r2SCAN predicts that an extra In atom in porous organosilicate glass (SiCOH) with two methyl groups to three Si (charge 0, mean over cells' lowest sites) (remark: this method missed its lab check; the glass is a bond-switching model) has a distance from In to its nearest atom of 2.91 Å.
r2SCAN predicts that an extra In atom in hydrogenated amorphous silicon carbide (SiC:H) with 42% H (charge +1, mean over cells' lowest sites) (remark: this method missed its lab check; the glass is a bond-switching model) has a distance from In to its nearest atom of 2.29 Å.
PBEsol predicts that In on Ru's site at the prismatic ⟨a⟩ edge dislocation in Ru (elemental ruthenium) (P6$_3$/mmc) (1/3⟨11-20⟩(1$\bar{1}$00) slip system, line direction ξ = [0001], 1 defect per 8.5 Å of line length) has a distance from In to its nearest atom (in the bulk) of 2.7 Å and a Löwdin charge of In (in the bulk) of -0.68 e.
PBEsol predicts that In on Mo's site at the 1/2⟨111⟩ screw dislocation in Mo (molybdenum) (Im$\bar{3}$m) (Burgers vector b = 1/2⟨111⟩, ξ = ⟨111⟩, linear defect density of 1 per 8.1 Å) has a distance from In to its nearest atom (at the core) of 2.71 Å, a Löwdin charge of In (at the core) of -0.80 e, a distance of its best site from the core's centre of 1.6 Å and an excess Voronoi volume of its best site in the clean core of 3.3 %.
r2SCAN predicts that an extra In atom in amorphous SiO2 (charge +1, mean over cells' lowest sites) (remark: this method missed its lab check; a learned potential made the glass) has a distance from In to its nearest atom of 2.76 Å.
r2SCAN predicts that In on Si's site at the perfect screw dislocation in Si (elemental silicon) (Fd$\bar{3}$m) (Burgers vector 1/2⟨110⟩, line along ⟨110⟩, core structure: glide set, reconstructed with a double period, one defect per 15.4 Å of line) has a distance from In to its nearest atom (at the core, charge -1) of 2.52 Å, a Löwdin charge of In (at the core, charge -1) of -0.04 e, a distance of its best site from the core's centre (charge -1) of 0.9 Å and an excess Voronoi volume of its best site in the clean core (charge -1) of 4.7 %.
r2SCAN predicts that In_i in amorphous Al$_3$O$_3$N (defect charge +3, energetically preferred site of each cell, arithmetic mean over cells) (remark: this method missed its lab check; a learned potential made the glass) has a distance from In to its nearest atom of 2.05 Å.
r2SCAN predicts that In on Ti's site at the I2 stacking fault on (0001) in Ti (P63/mmc) has a distance from In to its nearest atom (on the site nearest the fault plane) of 2.947 Å, a distance from In to its nearest atom (far from the fault) of 2.921 Å and a relaxation volume (far from the fault) of 3.7 Å³.
r2SCAN predicts that In on Ga's site at the threading screw (c-type) dislocation in GaN (gallium mononitride) (P6$_3$mc) (b = [0001], line direction [0001], lowest-energy core found, one defect every 10.4 Å along the line) has a distance from In to its nearest atom (at the core, charge 0) of 2.14 Å, a Löwdin charge of In (at the core, charge 0) of 1.00 e, a distance of its best site from the core's centre (charge 0) of 2.6 Å and an excess Voronoi volume of its best site in the clean core (charge 0) of 2.4 %.